First-principles data

Q: What does r²SCAN+rVV10 give for RbBaNbS4 (P21/m)?
A: The mean Bader charge (Rb) is 0.84 e, the mean Bader charge (Ba) is 1.50 e, the mean Bader charge (Nb) is 1.90 e and the mean Bader charge (S) is -1.06 e.

Task: estimate the DFT-r2SCAN result for Ir3InB (Pm-3m).
Answer: mean Bader charge (Ir) -0.40 e, mean Bader charge (In) 1.11 e and mean Bader charge (B) 0.09 e

Q: What does r²SCAN+U give for Li4PbCu3F12 (Im-3)?
A: The mean Bader charge (Li) is 0.92 e, the mean Bader charge (Pb) is 1.63 e, the mean Bader charge (Cu) is 1.41 e and the mean Bader charge (F) is -0.79 e.

Task: estimate the r²SCAN+rVV10 result for Cs3YAc2S6 (C2/m).
Answer: mean Bader charge (Cs) 0.79 e, mean Bader charge (Y) 2.05 e, mean Bader charge (Ac) 2.06 e and mean Bader charge (S) -1.42 e

Task: estimate the r²SCAN+rVV10 result for Tl4SeClF (P21/m).
Answer: mean Bader charge (Tl) 0.62 e, mean Bader charge (Se) -0.93 e, mean Bader charge (Cl) -0.75 e and mean Bader charge (F) -0.79 e

Task: estimate the DFT-r2SCAN result for YNbCo4B4 (P4/mmm).
Answer: mean Bader charge (Y) 1.75 e, mean Bader charge (Nb) 1.59 e, mean Bader charge (Co) -0.22 e and mean Bader charge (B) -0.62 e

Task: estimate the r²SCAN+rVV10 result for Ba3CmSe7 (Imm2).
Answer: mean Bader charge (Ba) 1.44 e, mean Bader charge (Cm) 1.77 e and mean Bader charge (Se) -0.87 e

Task: estimate the r²SCAN+rVV10 result for Rb2Cr2TiSe6 (C2/m).
Answer: mean Bader charge (Rb) 0.80 e, mean Bader charge (Cr) 1.27 e, mean Bader charge (Ti) 1.78 e and mean Bader charge (Se) -0.99 e

Q: What does r²SCAN+rVV10 give for anti-Th3P4-type Pr4Bi3?
A: The mean Bader charge (Pr) is 1.27 e and the mean Bader charge (Bi) is -1.69 e.

Q: What does DFT-r2SCAN give for BaSr5Au6 (Cmmm)?
A: The mean Bader charge (Ba) is 1.19 e, the mean Bader charge (Sr) is 1.36 e and the mean Bader charge (Au) is -1.33 e.

Q: What does DFT-r2SCAN give for Rh9Ir2Pd (P4/mmm)?
A: The mean Bader charge (Rh) is 0.04 e, the mean Bader charge (Ir) is -0.15 e and the mean Bader charge (Pd) is -0.11 e.

Task: estimate the r²SCAN+rVV10 result for C13H21NO2 (P-1).
Answer: mean Bader charge (C) 0.14 e, mean Bader charge (H) 0.10 e, mean Bader charge (O) -1.29 e and mean Bader charge (N) -1.21 e

Task: estimate the DFT-r2SCAN result for Th2PuS3 (C2/m).
Answer: mean Bader charge (Th) 1.79 e, mean Bader charge (Pu) 1.38 e and mean Bader charge (S) -1.65 e

Task: estimate the r²SCAN+U+rVV10 result for K2MoBr6 (I4/m).
Answer: mean Bader charge (K) 0.87 e, mean Bader charge (Mo) 1.72 e and mean Bader charge (Br) -0.58 e

Task: estimate the r²SCAN+rVV10 result for RbInAl2Br8 (R-3).
Answer: mean Bader charge (Rb) 0.88 e, mean Bader charge (In) 0.78 e, mean Bader charge (Al) 2.36 e and mean Bader charge (Br) -0.80 e

Q: What does r²SCAN+rVV10 give for Ba2Te2S5 (P-1)?
A: The mean Bader charge (Ba) is 1.52 e, the mean Bader charge (Te) is 0.78 e and the mean Bader charge (S) is -0.92 e.